When oxygen vacancy with incorporated sulfur near the interface between amorphous HfO2 and the amorphous In2O3 beneath it (in the amorphous HfO2, 1.0 Å away from interface 1) is calculated with HISS (remark: one site in one model; a lower structure may be missing; includes a wider rearrangement of the stack; its depth differs with its charge; not checked against measurements), the passivation energy E_pass (orthorhombic S8 reference, negative = exothermic) at midgap Fermi level of amorphous In2O3 is -1.29 eV and the H2S passivation energy with H2 as by-product, negative when exothermic, Fermi level mid-gap in amorphous In2O3 is -0.80 eV. We ran HISS on a Si dangling bond (backed by two Si and one O) with added S near the interface of SiO2 on Si0.75Ge0.25(001) strained to Si (0.8 Å into the Si0.75Ge0.25 from interface 2) (remark: one site in one model; the site was built around H, so may be tight; a lower structure may be missing; the passivant also bonds to other atoms; not checked against measurements) and found that its passivation reaction energy (negative if exothermic) exchanging atoms with orthorhombic S8 (Fermi level at mid-gap of Si0.75Ge0.25) is -0.16 eV and its passivation reaction energy (negative if exothermic) from H2S, releasing H2 (Fermi level at mid-gap of Si0.75Ge0.25) is 0.33 eV. When an O vacancy with added S near the interface of amorphous Al2O3 on amorphous SiO2 (0.6 Å into the amorphous Al2O3 from interface 1) is calculated with HISS (remark: one site in one model; a lower structure may be missing; not checked against measurements), the passivation energy E_pass (orthorhombic S8 reference, negative = exothermic) at midgap Fermi level of amorphous Al2O3 is -1.32 eV and the H2S passivation energy with H2 as by-product, negative when exothermic, Fermi level mid-gap in amorphous Al2O3 is -0.82 eV.